DFT results

We ran r2SCAN+rVV10 on Sn2P2Se6 in P21/c and found that its density ρ is 4.97 g/cc, its formation energy ΔEcp relative to the most competing phases is 12 meV per atom and its cohesion energy is 3.32 eV/atom. When Sn2P2Se6 (P21/c) is measured, the density is 5.056 g/cm³ (single crystal, calculated from X-ray cell). When CaGaSi in I41md, no. 109 is calculated with r2SCAN meta-GGA, the density ρ is 3.62 g/cc, the formation energy ΔEcp relative to the most competing phases is 24 meV per atom, the cohesion energy is 3.71 eV/atom and the density of states at the Fermi energy is 0.35 per eV per atom. When Si4O7(O2) in P1, no. 1 (no spin) is calculated with r2SCAN meta-GGA, the density ρ is 2.21 g/cc and the cohesion energy is 6.06 eV/atom. When MoS3 (molybdenum trisulphide) in P21/m, no. 11 is calculated with r2SCAN+rVV10, the density ρ is 3.88 g/cc, the formation energy ΔEcp relative to the most competing phases is 292 meV per atom and the cohesion energy is 4.26 eV/atom. We ran r2SCAN meta-GGA on KYNi4Ge4 in P4/mmm, no. 123 and found that its density ρ is 6.27 g/cc, its formation energy ΔEcp relative to the most competing phases is 82 meV per atom, its cohesion energy is 4.33 eV/atom and its density of states at the Fermi energy is 0.64 per eV per atom. When L12 CrCo3 is calculated with DFT (PBE), the density ρ is 8.74 g/cc, the formation energy ΔEcp relative to the most competing phases is 33 meV per atom, the cohesion energy is 4.77 eV/atom and the density of states at the Fermi energy is 0.96 per eV per atom. We ran r2SCAN+rVV10 on Zr3Bi2H4 in I4/mmm, no. 139 and found that its density ρ is 8.91 g/cc, its formation energy ΔEcp relative to the most competing phases is 44 meV per atom, its cohesion energy is 4.12 eV/atom and its density of states at the Fermi energy is 0.20 per eV per atom. We ran r2SCAN meta-GGA on PaAl4 in P4/mmm and found that its density ρ is 5.77 g/cc, its formation energy ΔEcp relative to the most competing phases is 72 meV per atom, its cohesion energy is 4.30 eV/atom and its density of states at the Fermi energy is 1.02 per eV per atom. When Ca2TiS4 in Cmmm, no. 65 is calculated with r2SCAN meta-GGA, the density ρ is 2.53 g/cc. We ran r2SCAN meta-GGA on TiSnO3 in R-3c, no. 167 and found that its density ρ is 5.97 g/cc and its cohesion energy is 5.65 eV/atom. We ran r2SCAN meta-GGA on ZrCuGe in Pnma and found that its density ρ is 7.81 g/cc, its formation energy ΔEcp relative to the most competing phases is 5 meV per atom, its cohesion energy is 5.13 eV/atom and its density of states at the Fermi energy is 0.40 per eV per atom. When chalcopyrite copper gallium disulfide in I-42d, no. 122 is calculated with r2SCAN meta-GGA, the density ρ is 4.41 g/cc, the formation energy ΔEcp relative to the most competing phases is -79 meV per atom and the cohesion energy is 3.87 eV/atom. Measurements on CuGaS2 (I-42d) find a density of 4.35 g/cm³ (chalcopyrite). We ran r2SCAN meta-GGA on BaSn3O4 in P-62c, no. 190 and found that its density ρ is 5.93 g/cc, its formation energy ΔEcp relative to the most competing phases is 33 meV per atom and its cohesion energy is 4.75 eV/atom. When MgInAlO4 in Imma, no. 74 is calculated with r2SCAN+rVV10, the density ρ is 4.94 g/cc, the formation energy ΔEcp relative to the most competing phases is 93 meV per atom and the cohesion energy is 5.47 eV/atom. When AcAsO4 in P21/c, no. 14 is calculated with r2SCAN meta-GGA, the density ρ is 6.80 g/cc, the formation energy ΔEcp relative to the most competing phases is -384 meV per atom and the cohesion energy is 5.61 eV/atom. We ran r2SCAN meta-GGA on TiCu2Si2 in Immm and found that its density ρ is 5.95 g/cc, its cohesion energy is 4.67 eV/atom and its density of states at the Fermi energy is 0.239 per eV per atom. When BaLaAl4 in P6/mmm, no. 191 is calculated with r2SCAN meta-GGA, the density ρ is 3.71 g/cc, the formation energy ΔEcp relative to the most competing phases is 34 meV per atom, the cohesion energy is 3.78 eV/atom and the density of states at the Fermi energy is 0.50 per eV per atom. We ran r2SCAN meta-GGA on BaAuBi in F-43m, no. 216 and found that its density ρ is 8.92 g/cc, its formation energy ΔEcp relative to the most competing phases is 162 meV per atom, its cohesion energy is 3.35 eV/atom and its density of states at the Fermi energy is 0.02 per eV per atom. When α-Cs2MoO4 in Pnma is calculated with r2SCAN meta-GGA, the density ρ is 4.35 g/cc, the formation energy ΔEcp relative to the most competing phases is -165 meV per atom and the cohesion energy is 4.91 eV/atom. In the lab, it shows a density of 4.36 g/cm³ (orthorhombic, ceramic, 298 K, theoretical density from X-ray lattice parameters, powder XRD). We ran r2SCAN meta-GGA on Pt2Si3 in P63/mmc and found that its density ρ is 9.91 g/cc, its cohesion energy is 5.61 eV/atom and its density of states at the Fermi energy is 0.242 per eV per atom. When ZrAu5Al2 in P4/mmm, no. 123 is calculated with r2SCAN meta-GGA, the density ρ is 13.52 g/cc, the formation energy ΔEcp relative to the most competing phases is 101 meV per atom, the cohesion energy is 4.12 eV/atom and the density of states at the Fermi energy is 0.41 per eV per atom. We ran DFT (PBE) on cubic Laves phase HfW2 and found that its density ρ is 16.40 g/cc, its formation energy ΔEcp relative to the most competing phases is -165 meV per atom, its cohesion energy is 7.90 eV/atom and its density of states at the Fermi energy is 0.41 per eV per atom. Measurements on it find a density of 17.03 g/cm³ (Cu2Mg type). When Tl3GaS3 in P-1 is calculated with optB86b-vdW, the density ρ is 7.01 g/cc and the formation energy ΔEcp relative to the most competing phases is 10 meV per atom. When Ag2PbO2 (silver plumbite) in C2/c, no. 15 is calculated with r2SCAN+rVV10, the density ρ is 8.85 g/cc, the formation energy ΔEcp relative to the most competing phases is 1 meV per atom and the cohesion energy is 3.67 eV/atom. We ran r2SCAN meta-GGA on NaLi2As in P63/mmc, no. 194 and found that its density ρ is 2.28 g/cc and its cohesion energy is 2.40 eV/atom. When GdIr5 in P6/mmm is calculated with r2SCAN meta-GGA, the density ρ is 17.91 g/cc, the formation energy ΔEcp relative to the most competing phases is 125 meV per atom, the cohesion energy is 6.90 eV/atom and the density of states at the Fermi energy is 1.22 per eV per atom. We ran r2SCAN meta-GGA on ErNi2Ge2 in I4/mmm, no. 139 and found that its density ρ is 9.13 g/cc, its formation energy ΔEcp relative to the most competing phases is -51 meV per atom and its density of states at the Fermi energy is 0.60 per eV per atom. We ran r2SCAN meta-GGA on CaAsO2I in Cmcm, no. 63 and found that its density ρ is 4.77 g/cc and its cohesion energy is 4.24 eV/atom. When BaYCuPo3 in Cmcm, no. 63 is calculated with r2SCAN+rVV10, the density ρ is 7.70 g/cc, the formation energy ΔEcp relative to the most competing phases is 13 meV per atom and the cohesion energy is 4.20 eV/atom. We ran r2SCAN meta-GGA on Nb2OsB2 in P4/mnc, no. 128 and found that its density ρ is 11.06 g/cc, its formation energy ΔEcp relative to the most competing phases is 24 meV per atom, its cohesion energy is 7.34 eV/atom and its density of states at the Fermi energy is 0.45 per eV per atom. We ran r2SCAN meta-GGA on Cd2As2O7 (cadmium pyroarsenate) in Fd-3m, no. 227 and found that its density ρ is 6.91 g/cc, its formation energy ΔEcp relative to the most competing phases is 116 meV per atom, its cohesion energy is 3.84 eV/atom and its density of states at the Fermi energy is 0.06 per eV per atom. We ran r2SCAN meta-GGA on BaPd2Ga2 in I4/mmm, no. 139 and found that its density ρ is 7.35 g/cc, its formation energy ΔEcp relative to the most competing phases is 35 meV per atom, its cohesion energy is 3.89 eV/atom and its density of states at the Fermi energy is 0.52 per eV per atom.